Computed values

Formula; Space group; System; Functional; Remark; Result
As1 Rh1 Zr1; F-43m; neutral As-on-Rh antisite defect (As_Rh), 24-atom cell; PBEsol+DMFT; -; "largest lasting moment of a d shell in the paramagnet 0.039 μB; largest instantaneous moment of a d shell 1.194 μB"
Cr1 Ir4; I4/m; (001) face, 3.8 Å film; PBEsol+DMFT; -; "largest lasting moment of a d shell in the paramagnet 3.819 μB; largest instantaneous moment of a d shell 4.007 μB"
Co2 Mg2 Si1; P4/mbm; -; PBEsol+DMFT; -; "largest lasting moment of a d shell in the paramagnet 0.160 μB; largest instantaneous moment of a d shell 1.316 μB; mass enhancement of the quasiparticles 1.348"
Co1 Ir1 Sc2; Fm-3m; neutral Co-on-Ir antisite defect (Co_Ir), 32-atom cell; PBEsol+DMFT; -; "largest lasting moment of a d shell in the paramagnet 0.388 μB; largest instantaneous moment of a d shell 1.473 μB"
Mn1 Pd9 Sc2; P4/mmm; -; PBEsol+DMFT; -; "largest lasting moment of a d shell in the paramagnet 4.105 μB; largest instantaneous moment of a d shell 4.181 μB"
Al5 Ni1 Sc1; P4/mmm; -; PBEsol+DMFT; -; "largest lasting moment of a d shell in the paramagnet 0.027 μB; largest instantaneous moment of a d shell 0.949 μB; mass enhancement of the quasiparticles 1.026"
Fe1 Na1 P1; P4/nmm; -; PBEsol+DMFT; -; "largest lasting moment of a d shell in the paramagnet 0.207 μB; largest instantaneous moment of a d shell 1.712 μB; mass enhancement of the quasiparticles 1.373"
chalcopyrite copper aluminium diselenide; -; Ni-on-Cu substitution (Ni_Cu), 10% Ni; PBEsol+DMFT; -; "largest lasting moment of a d shell in the paramagnet 0.955 μB; largest instantaneous moment of a d shell 1.034 μB"
Br1 Cl5 Rb2 Ru1; I4mm; (100) face, 7.0 Å film; PBEsol+DMFT; -; "largest lasting moment of a d shell in the paramagnet 1.758 μB; largest instantaneous moment of a d shell 2.137 μB"
Co3 Si1; I4/mmm; (100) face, 7.1 Å film; PBEsol+DMFT; -; "largest lasting moment of a d shell in the paramagnet 1.498 μB; largest instantaneous moment of a d shell 1.813 μB"
Co1 Mn2 O6; C2/m; -; PBEsol+DMFT; not the ground state; "largest lasting moment of a d shell in the paramagnet 2.927 μB; largest instantaneous moment of a d shell 3.141 μB"
Al3 Au1 Rh2 Zr3; P-62m; neutral vacant Al site (Va_Al), 27-atom cell; PBEsol+DMFT; -; "largest lasting moment of a d shell in the paramagnet 0.020 μB; largest instantaneous moment of a d shell 1.224 μB"
Co1 Fe2 Pt3; P4/mmm; -; PBEsol+DMFT; -; "largest lasting moment of a d shell in the paramagnet 2.545 μB; largest instantaneous moment of a d shell 2.796 μB"
Pt2NiZn; P4/mmm; Ag substituting for Ni, 1 in 8; PBEsol+DMFT; -; "largest lasting moment of a d shell in the paramagnet 0.450 μB; largest instantaneous moment of a d shell 1.047 μB"
Au1 H3 Ti3; Pm-3n; neutral C in an interstitial position (C_i), 28-atom cell; PBEsol+DMFT; -; "largest lasting moment of a d shell in the paramagnet 0.286 μB; largest instantaneous moment of a d shell 1.656 μB"
Co2 Ni6 Pt1; C2/m; -; PBEsol+DMFT; -; "largest lasting moment of a d shell in the paramagnet 1.265 μB; largest instantaneous moment of a d shell 1.755 μB; mass enhancement of the quasiparticles 2.566"